DFT results

NbCo3Ni3Al (Amm2, No. 38), tin atom occupying an aluminum lattice site, site fraction 1/4 by DFT-HSE06 (remark: doubtful: the cells may be in different spin or electronic states, so their differences needn't come from the stated change) -> substitution energy E_sub 0.90 eV
Li2CdSiS4 (I-4), (100) surface, 14.0 Å film by MS-PBEl -> EA 2.63 eV
(110) Zr3AuC surface (Cmcm, No. 63), 12.9 Å thick layer by r2SCAN+SOC -> work function φ 3.12 eV
MgHfAs2 (R3m), (11-20) surface, 9.5 Å film by r2SCAN+SOC -> density of states within about 0.2 eV of the Fermi energy 0.161 states/eV per atom
Zr5C3Sn2 (C2/m, No. 12), sulfur atom occupying a carbon lattice site (site 2 of 2), site fraction 1/9 by BEEF-vdW (remark: doubtful: it includes the strain energy of another functional's geometry) -> substitution energy E_sub -0.27 eV
TiPt2Ga (Pmmn, No. 59) by DFT-r2SCAN -> density of states within about 0.4 eV of the Fermi energy 0.528 states/eV per atom
TiMo3S2Te6 (Pm, No. 6), vanadium atom occupying a molybdenum lattice site (next to 2 S and 4 Te), site fraction 1/6 by SOGGA11 -> density of states within about 0.4 eV of the Fermi energy 0.549 states/eV per atom
(100) HfSnGe2O8 surface (Imm2, No. 44), 9.8 Å thick layer by DFT-HSE06 -> mean nearest-neighbour (NN) spacing 1.876 Å, height difference between the highest and lowest nuclei in the film 9.022 Å, shortest interatomic contact 1.775 Å
HfTiNbN3 (P3m1, No. 156) by DFT-HSE06 (remark: doubtful: it includes the strain energy of another functional's geometry) -> ΔH_f -1.54 eV per atom
Sr2MnFeO6 (P4/mmm, No. 123), neutral manganese on the iron site, 40 atoms/cell by HSE12s -> net spin magnetization integrated over the cell 27 μB, maximum local spin moment 3.869 μB
CaSn2S4 (Ama2), neutral Sn-on-S antisite (4-fold site), 28-atom cell, from the pure elements by DFT-HSE06 -> formation energy E_f 2.37 eV
(001) NaCl-type KBr surface, 9.8 Å thick layer by DFT-HSE06 -> mean nearest-neighbour (NN) spacing 3.310 Å, height difference between the highest and lowest nuclei in the film 6.691 Å, shortest interatomic contact 3.287 Å
Fe2PtPdSi2 (P4mm, No. 99) by BEEF-vdW -> density of states within about 0.4 eV of the Fermi energy 0.643 states/eV per atom, spin polarization near E_F -67.75 %, maximum local spin moment 1.925 μB
(110) NbFeIrAl surface (F-43m, No. 216), 8.6 Å thick layer by PBEsol+DMFT -> maximum long-time d-shell magnetic moment in the paramagnetic phase 1.595 μB, largest instantaneous d-shell moment m_inst 2.265 μB, quasiparticle mass enhancement 1/Z 2.491
(100) LaSc2Al2 surface (P4/mbm, No. 127), 4.3 Å thick layer by GAM -> density of states within about 0.2 eV of the Fermi energy 1.734 states/eV per atom
InGa2P3 (P2, No. 3), neutral gallium on the phosphorus site (next to 2 Ga and 2 In), 24 atoms/cell by DFT-HSE06 -> theoretical max. energy gap near E_F 0.594 eV, theoretical electronic gap between occupied and empty levels 0.000 eV
ZrTiSn2S8 (P2/m, No. 10), chlorine atom occupying a sulfur lattice site (next to 2 Sn and 1 Ti), site fraction 1/16 by HSE06+D3(BJ) (remark: doubtful: it includes the strain energy of another functional's geometry) -> substitution energy E_sub -0.68 eV
TiCu2Ge (P4/mmm, No. 123) by r2SCAN+D3(BJ)-ATM -> density of states within about 0.4 eV of the Fermi energy 0.540 states/eV per atom
RaSr2F6 (I4/mmm, No. 139) by DFT-PBEsol (remark: without LO-TO splitting) -> maximum zone-center phonon frequency (no LO-TO splitting) 348 cm⁻¹
La4Co2Si3Ge (Cm, No. 8) by PET-OMat-S (machine-learned potential) -> mean atomic volume 22.5 Å^3/atom
(100) Sr3BiS4 surface (I4/mmm, No. 139), 6.0 Å thick layer by DFT-PBEsol (remark: doubtful) -> work function φ 2.30 eV
CaAuAl (P-62m), (10-10) surface, 12.3 Å film by SOGGA -> work function φ 2.81 eV
SnGeTe2 (Pmc21) by r2SCAN+rVV10 -> unit-cell edge length a 4.256 Å, unit-cell parameter b 4.766 Å, unit cell dimension c 11.93 Å, density ρ 6.126 g/cm^3, mean nearest-neighbour (NN) spacing 2.802 Å, average layer spacing d_avg 5.967 Å
Mg2Pd3Cu3 (Pmmm, No. 47), lithium atom occupying a copper lattice site (next to 4 Cu, 4 Mg and 4 Pd), site fraction 1/12 by DFT-PBEsol -> density of states within about 0.4 eV of the Fermi energy 0.259 states/eV per atom